DFT results

NO3Br (space group P2_12_12_1)
functional: r²SCAN+rVV10 and r²SCAN
position of the strongest Raman peak: 207 cm⁻¹
area fraction of the most intense Raman line in per cent: 35
scattering efficiency per unit path length and solid angle of the strongest Raman peak: 2800 ×10⁻⁹ per cm per sr
total Raman scattering efficiency: 8100 ×10⁻⁹ per cm per sr
isotropic average of the electronic dielectric tensor: 3.52

BaAg2SnSe2S2 (space group C2)
functional: r²SCAN+rVV10 and r²SCAN
position of the strongest Raman peak: 220 cm⁻¹
area fraction of the most intense Raman line in per cent: 27
scattering efficiency per unit path length and solid angle of the strongest Raman peak: 3600 ×10⁻⁹ per cm per sr
total Raman scattering efficiency: 13000 ×10⁻⁹ per cm per sr
isotropic average of the electronic dielectric tensor: 6.66

LiTl3Mo2O8 (space group P6_3mc)
functional: r2SCAN
position of the strongest Raman peak: 323 cm⁻¹
area fraction of the most intense Raman line in per cent: 16
scattering efficiency per unit path length and solid angle of the strongest Raman peak: 160 ×10⁻⁹ per cm per sr
total Raman scattering efficiency: 1000 ×10⁻⁹ per cm per sr
isotropic average of the electronic dielectric tensor: 3.95

Ag2MgSiSe4 (space group I-42m)
functional: r²SCAN+rVV10 and r²SCAN
position of the strongest Raman peak: 221 cm⁻¹
area fraction of the most intense Raman line in per cent: 45
scattering efficiency per unit path length and solid angle of the strongest Raman peak: 1800 ×10⁻⁹ per cm per sr
total Raman scattering efficiency: 3900 ×10⁻⁹ per cm per sr
isotropic average of the electronic dielectric tensor: 6.26

BaSrMgAsP (space group Cmc2_1)
functional: r²SCAN+rVV10 and r²SCAN
position of the strongest Raman peak: 290 cm⁻¹
area fraction of the most intense Raman line in per cent: 16
scattering efficiency per unit path length and solid angle of the strongest Raman peak: 460 ×10⁻⁹ per cm per sr
total Raman scattering efficiency: 2800 ×10⁻⁹ per cm per sr
isotropic average of the electronic dielectric tensor: 7.48

Cd5(BO3)3F (space group Cm)
functional: r2SCAN
position of the strongest Raman peak: 151 cm⁻¹
area fraction of the most intense Raman line in per cent: 18
scattering efficiency per unit path length and solid angle of the strongest Raman peak: 36 ×10⁻⁹ per cm per sr
total Raman scattering efficiency: 210 ×10⁻⁹ per cm per sr
isotropic average of the electronic dielectric tensor: 3.42

Li2B3O4F3 (space group P2_12_12_1)
functional: r2SCAN
position of the strongest Raman peak: 768 cm⁻¹
area fraction of the most intense Raman line in per cent: 13
scattering efficiency per unit path length and solid angle of the strongest Raman peak: 4.2 ×10⁻⁹ per cm per sr
total Raman scattering efficiency: 33 ×10⁻⁹ per cm per sr
isotropic average of the electronic dielectric tensor: 2.02

W2MoSe2S4 (space group P-6m2)
functional: r²SCAN+rVV10 and r²SCAN
position of the strongest Raman peak: 350 cm⁻¹
area fraction of the most intense Raman line in per cent: 39
scattering efficiency per unit path length and solid angle of the strongest Raman peak: 1600 ×10⁻⁹ per cm per sr
total Raman scattering efficiency: 4000 ×10⁻⁹ per cm per sr
isotropic average of the electronic dielectric tensor: 10.89

L21 Pd2MnAl
functional: r2SCAN
position of the strongest Raman peak: 129 cm⁻¹

calcite-type AlBO3
functional: r2SCAN
position of the strongest Raman peak: 936 cm⁻¹
area fraction of the most intense Raman line in per cent: 85
scattering efficiency per unit path length and solid angle of the strongest Raman peak: 17 ×10⁻⁹ per cm per sr
total Raman scattering efficiency: 20 ×10⁻⁹ per cm per sr
isotropic average of the electronic dielectric tensor: 3.04

Tl2ZnI4 (space group P2_1)
functional: r²SCAN+rVV10 and r²SCAN
position of the strongest Raman peak: 127 cm⁻¹
area fraction of the most intense Raman line in per cent: 36
scattering efficiency per unit path length and solid angle of the strongest Raman peak: 610 ×10⁻⁹ per cm per sr
total Raman scattering efficiency: 1700 ×10⁻⁹ per cm per sr
isotropic average of the electronic dielectric tensor: 4.96

La3AgGeS7 (space group P6_3)
functional: r2SCAN
position of the strongest Raman peak: 360 cm⁻¹
area fraction of the most intense Raman line in per cent: 40
scattering efficiency per unit path length and solid angle of the strongest Raman peak: 1100 ×10⁻⁹ per cm per sr
total Raman scattering efficiency: 2800 ×10⁻⁹ per cm per sr
isotropic average of the electronic dielectric tensor: 6.70